DFT results

With r2SCAN with semicore states, we obtain for a Ga atom (bonded to 4 O at 1.80 to 1.89 Å) (the lower in coupling of 2 such) in InGaZnO4 (amorphous, low density, 4.75 g/cm³) (defect-free, melt-quenched sample 8) (remark: such values missed their lab check; a learned potential made the glass) a ⁷¹Ga C_Q of 21.5 MHz. With rev-vdW-DF2, we obtain for an ordered monolayer of the alcohol C4H10O (R-OH → RO* + ½ H2, R = butyl) on bare Ru(0001) (3.97 molecules per nm², 1 per cell) (remark: this kind of calculation missed its lab check; such changes were mostly too negative) a work function shift ΔΦ on coating of -1.96 eV. Calculations on single Ga atom on S-deficient freestanding monolayer 1T-TiS2, with a closest pair of S atoms removed from the top and bottom surfaces with HSE06+rVV10 on r2SCAN+rVV10 geometries (remark: the same calculation in r2SCAN+rVV10 missed its lab check; the empty opening is metastable) yield an E_ads at the most favorable site, referenced to the isolated atom, positive for binding of 3.02 eV, a transition-state energy for penetration relative to the free atom of -1.43 eV, a ΔE at the most stable site, relative to an adatom on the defect-free sheet of -0.21 eV and an energy relative to an adatom on the pristine sheet at the transition state for passing through of 1.38 eV. Calculations on the etch step Cl(g) → Cl (on the site's own Si), with the surface's Si-Si and Si-Si (the named bond) parted (the first reaction of Cl• near the Si-Si back bond of (*Si)2SiCl2; once the site has reacted with 1 Cl2) on Si(111) with one Cl on each top Si atom (lateral cell area of 1.15 nm²) with r2SCAN+rVV10 (remark: an adsorbed atom starts beneath the surface; includes the strain of a crowded layer) yield an interatomic Si-Cl distance in the activated complex (bond made by the reaction) of 2.76 angstrom and a minimum possible magnitude of the TS imaginary frequency of 210 cm⁻¹. With DD-PBE0, we obtain for an interstitially incorporated O2 molecule in amorphous gallium-zinc oxide (Ga:Zn molar ratio of 1:1) (void-adjacent site whose q = 0 configuration is triplet O2 with neither O metal-bound) (remark: a learned potential made the glass; not checked against measurements, and a related check on crystals missed; one site in one model) a (2-/0) thermodynamic transition level below the conduction band edge of 1.51 eV, a (-/0) thermodynamic transition level below the conduction band edge of 1.55 eV and a (2-/-) thermodynamic transition level below the conduction band edge of 1.47 eV. With DFT-r2SCAN, we obtain for the Ti_{Hf}–H_{i} pair in baddeleyite-type HfO2 (charge-state-specific ground-state geometry) (remark: not checked against measurements) a lowest eigenvalue of the elastic dipole tensor in charge state +1, with the Fermi level at the VBM (positive for lattice expansion) of -8.6 eV, a second-largest principal value of the elastic dipole tensor P_ij at q = +1 with the Fermi level at the valence band edge (positive sign for expansion) of -2.0 eV and a maximum eigenvalue of the elastic dipole tensor P_ij for q = +1 and E_F = E_VBM (positive = expansive) of -1.9 eV. Calculations on SF6 on an amorphous SiO2 surface with an Si-CH3 density of 4.1 nm⁻² (associative (non-dissociative) adsorption at 0.69 nm⁻²) with HSE06-D3//r2SCAN+rVV10 (remark: not checked against measurements; one small patch, and a learned potential made the glass) yield a binding energy to the surface (negative if bound) of -0.35 eV. Calculations on a Ga atom (bonded to 3 O at 1.82 to 1.94 Å and 1 In at 2.59 Å; 1.5 Å from the defect's centre; 2.4 Å into the amorphous InGaZnO4 from the interface) at an O vacancy (charge 0; 1.3 Å into the amorphous InGaZnO4 from the interface) in a stack of amorphous SiO2 on amorphous InGaZnO4 with PBEsol ΔSCF on HSE06 geometries (remark: atoms' shifts narrowly missed their lab check; one small model of the interface; includes a wider rearrangement of the stack) yield a ΔE_B(Ga 2p) relative to the same atom in the defect-free system of -0.61 eV, an initial-state part of the defect-induced Ga 2p BE shift (same atom, with vs. without the defect) of 0.00 eV and a final-state (screening) contribution to the Ga 2p binding energy shift relative to the same atom in the defect-free structure of -0.61 eV. With r2SCAN+rVV10, we obtain for antipolar orthorhombic (Pbca) HfO2 with Y on 12.5% of the cation sites and Nb on 12.5% of the cation sites (stress-free, one quasi-random Hf24Y4Nb4O64 cell) (remark: not checked against measurements) a min(a_pc, b_pc, c_pc) of 5.013 angstrom, an intermediate pseudo-cubic cell parameter of 5.073 angstrom and a longest pseudocubic axis of 5.233 angstrom. With r2SCAN-D4/SMD//B3LYP-D4, we obtain for the cleavage of the Ge–Si bond by aqueous F⁻ in the GeF3-SiH3 cluster model of SiGe (with 3 extra explicit water molecules and 1 M etchant, via an associative route other than the lowest route identified) (remark: this method missed its lab check; rough, as a constrained structure stands in for a saddle; ωB97M-V's barriers for Ge and SiGe are far above those from measured etch rates) a Gibbs free energy barrier at 25 °C (largest rise from the reactants or any preceding minimum) of 139.0 kJ mol⁻¹. Calculations on Cd_{Al} in CsCl-type RuAl with DFT-PBEsol (remark: not checked against measurements) yield a relaxation volume of 5.9 Å^3, a formation energy sensitivity to equibiaxial tensile strain in the (001) plane, ∂E_form/∂ε of -84 meV/% and a strain derivative of the defect formation energy under uniaxial tension along [100] of -28 meV/%. Calculations on a Zn atom (neighbours O at 1.94, 1.96 and 2.05 Å; nearest metal Zn at 2.81 Å; 1.9 Å from the defect) with the most spin in its sphere at an O vacancy holding one H (charge 0; as H on metal; the missing O was bonded to 1 In, 1 Ga and 2 Zn; nearest metals Zn at 1.7 Å, Zn at 1.9 Å, Ga at 2.2 Å, In at 2.3 Å and Zn at 2.8 Å) in amorphous InGaZnO_x (In/Ga/Zn molar ratio 1/3/6) with DFT-r2SCAN (remark: not checked against measurements; a learned potential made the glass; it may ionize in a larger cell; the isotropic part lacks core polarization; this form is never the stable one in HSE06) yield a ⁶⁷Zn isotropic hf coupling of 362 MHz, a principal ⁶⁷Zn hyperfine coupling constant of smallest magnitude of 353 MHz, a principal value of A(⁶⁷Zn) with the second-largest magnitude of 354 MHz and a largest-magnitude principal component of the zinc-67 hyperfine interaction of 379 MHz. With r2SCAN + Boltzmann transport, we obtain for fcc Rh(100) with 4.3 Cl atoms per nm², deposited at random and annealed (mean of 2 samples, 116 Å² surface cell) (remark: this method missed its lab check) a diffusivity of surface scattering, 1 - p (0 if perfectly specular) of 0.867 and an excess resistivity × film thickness per surface, thick-film limit of 5.77 μΩ cm nm. Calculations on the conversion of adsorbed MoCl5 and adsorbed zinc into adsorbed MoCl4 and adsorbed ZnCl on Mo(110) with r2SCAN+rVV10//rev-vdW-DF2 (remark: this method puts whole depositions too far uphill) yield a reaction energy at infinite separation of the adsorbed species of -0.68 eV. Calculations on the reaction O-H* + SiMe2(NMe2)2 → O-SiMe2(NMe2)* + HNMe2 (SiMe2(NMe2)2 = bis(dimethylamino)dimethylsilane) on amorphous Ta2O5 film surface with an areal OH density of 4.7/nm² (lateral cell area: 1.27 nm²) with rev-vdW-DF2//r2SCAN+rVV10 (remark: r2SCAN+rVV10 missed its lab check on barriers; a lower path may exist; one patch of a glass that a learned potential made; the saddle may be that of another motion; the slab has a lower form) yield a reaction barrier from the adsorbed state of 0.35 eV and a transition-state energy relative to the separated reactants of -0.90 eV. Calculations on an In atom (bonded to 6 O; 2.58 Å from the defect) at interstitial H (charge -1; as a hydroxyl; nearest metals In at 2.6 Å, In at 2.6 Å, In at 3.2 Å, Ga at 3.3 Å and Zn at 3.7 Å) in amorphous InGaZnO_x (In/Ga/Zn molar ratio 3/1/1) with HSE06 on r2SCAN geometries (remark: such values missed their lab check, which had only other elements; a learned potential made the glass; metals trap two of the electrons, and in HSE06 such forms are almost never as stable as charge +1) yield a ¹¹⁵In NMR quadrupolar coupling parameter C_Q of 320 MHz.